DFT results

* ScLaPbO4 [I4mm], +3% uniaxial strain along [001], other dimensions held: GGA-PBE m_h* (harmonic average over directions) 0.783 m₀
* K2PtC2 [P-3m1], +1% uniaxial strain along [11-20]: GGA-PBE (remark: doubtful) m_h* (harmonic average over directions) 0.491 m₀
* Si2GeO6 [C2], +0.5% uniaxial strain along [010]: optB88-vdW (remark: doubtful) m_h* (harmonic average over directions) 3.572 m₀
* h-boron nitride [P63/mmc], -3% uniaxial strain along [11-20], other dimensions held: DFT-LDA (remark: doubtful) m_h* (harmonic average over directions) 0.910 m₀